Computed values

Al3Ca2Ge (space group R-3m) by r²SCAN, from the optical spectrum → conduction-electron plasma energy 4.91 eV
Li2Cu3 (space group I4/mmm) by r²SCAN, from the optical spectrum → conduction-electron plasma energy 7.48 eV
Zr3SiN (space group Cmcm), wavelength: 633, thickness: 10 by r²SCAN, from the optical spectrum → conduction-electron plasma energy 3.32 eV
Bi4AuRh (space group P4/mmm) by r²SCAN+rVV10, from the optical spectrum → conduction-electron plasma energy 5.31 eV
Ni3ZnSi2 (space group P1) by r²SCAN, from the optical spectrum → conduction-electron plasma energy 3.40 eV
Ni3Np2Si5 (space group Ibam) by r²SCAN, from the optical spectrum → conduction-electron plasma energy 1.90 eV
CrCuCs2S4 (space group Fddd) by r²SCAN, from the optical spectrum → conduction-electron plasma energy 0.91 eV
D03 WTa3 (space group Fm-3m) by r²SCAN, from the optical spectrum → conduction-electron plasma energy 8.36 eV
ThBiSb (space group P4/nmm) by r²SCAN, from the optical spectrum → conduction-electron plasma energy 4.76 eV
Pd2Te (space group Pnma) by r²SCAN, from the optical spectrum → conduction-electron plasma energy 3.85 eV
Mo3Si (space group P42/nbc) by r²SCAN, from the optical spectrum → conduction-electron plasma energy 2.35 eV
Zr3O (space group R32) by r²SCAN, from the optical spectrum → conduction-electron plasma energy 1.70 eV
PaHfCo2 (space group P21/m) by r²SCAN, from the optical spectrum → conduction-electron plasma energy 3.58 eV
AuLa2 (space group Pnma) by r²SCAN+D4, from the optical spectrum → conduction-electron plasma energy 2.82 eV
Co7Fe3 (space group P4/mmm) by r²SCAN, from the optical spectrum → conduction-electron plasma energy 7.08 eV
Sn3Zr5Si (space group P6_3/mcm) by r²SCAN+rVV10, from the optical spectrum → conduction-electron plasma energy 2.85 eV